DFT results

Calculations on MgMn2Au3 (space group P4/mmm, tetragonal) with DFT-PBEsol (remark: not the ground state) yield a D(E) averaged from about 0.2 eV below to about 0.2 eV above EF of 0.508 states/eV per atom, a spin polarization near the Fermi level of -42.05 %, a GH of 36.12 GPa, an aggregate Young's modulus Y (VRH) of 98.36 GPa, a single-crystal elastic constant C11 of 135.5 GPa and a single-crystal elastic constant C12 of 112.0 GPa.
With CAM-B3LYP, we obtain for MgHg2Te3 (space group Cmc2_1, orthorhombic) a cell volume per atom of 35 Å³/atom.
With DFT (r2SCAN), we obtain for InGa2B2As5 (space group R3m, rhombohedral) (remark: without LO-TO splitting) a maximum zone-center phonon frequency (no LO-TO splitting) of 623 cm^-1.
Calculations on MgSn2S3 (space group P-3m1) with DFT-PBEsol (remark: without LO-TO splitting) yield a maximum zone-center phonon frequency (no LO-TO splitting) of 272 cm^-1.
Calculations on Fe4AsP3Te4 (space group P1, triclinic) with DFT-PBEsol yield a GH of 110.7 GPa, an aggregate Young's modulus Y (VRH) of 262.6 GPa, a highest zone-center phonon frequency of the computed cell of 429.8 cm^-1, an energy of mixing ΔE_mix (reference states: FePTe and FeAsTe, both in space group P21/c) of 5.714 meV/atom, a ν_VRH of 0.187 and a longitudinal acoustic velocity (polycrystalline average) of 6.146 km s⁻¹.
Calculations on Ca4Cd4SiGe3 (space group I4mm, tetragonal) with DFT-PBEsol yield a cell volume per atom of 23 Å³/atom.
Calculations on LaAlS2 (space group Pmn21) with PBEsol+D3 yield a direction-averaged hole mass mh (harmonic mean) of 0.667 m_0.
With hybrid DFT (HSE06), we obtain for Ni2In2Sb (space group P-3m1, trigonal) a formation energy per atom of -0.2 eV per atom.